Simulation summary

formula; theory; result
InSb0.125As0.875–AlSb heterointerface, pseudomorphic on AlAs0.3125Sb0.6875(001); HSE06 + spin-orbit coupling; "CBO (AlSb relative to InSb0.125As0.875) 1.243 eV; VBO (InSb0.125As0.875 relative to AlSb) -0.088 eV; calculated band gap E_g of InSb0.125As0.875 0.137 eV; calculated band gap E_g of AlSb 1.293 eV"
In0.125Al0.875As0.25Sb0.75/In0.0625Al0.4375Ga0.5Sb on InAs0.6875Sb0.3125(001); HSE06 + spin-orbit coupling; "CBO (In0.0625Al0.4375Ga0.5Sb relative to In0.125Al0.875As0.25Sb0.75) -0.007 eV; VBO (In0.125Al0.875As0.25Sb0.75 relative to In0.0625Al0.4375Ga0.5Sb) -0.249 eV; calculated band gap E_g of In0.125Al0.875As0.25Sb0.75 1.231 eV; calculated band gap E_g of In0.0625Al0.4375Ga0.5Sb 0.975 eV"
β-Ga1.75Al0.25O3–β-Al0.25In0.25Ga1.5O3 heterointerface, pseudomorphic on β-Ga2O3(−201); a dielectric-dependent hybrid + spin-orbit coupling; "CBO (β-Al0.25In0.25Ga1.5O3 relative to β-Ga1.75Al0.25O3) -0.091 eV; calculated band gap E_g of β-Ga1.75Al0.25O3 5.247 eV; calculated band gap E_g of β-Al0.25In0.25Ga1.5O3 5.051 eV"
MgS0.3125Te0.6875/ZnTe on GaSb(001); HSE06 + spin-orbit coupling; "CBO (ZnTe relative to MgS0.3125Te0.6875) -0.007 eV; VBO (MgS0.3125Te0.6875 relative to ZnTe) -0.734 eV; calculated band gap E_g of MgS0.3125Te0.6875 2.700 eV; calculated band gap E_g of ZnTe 1.959 eV"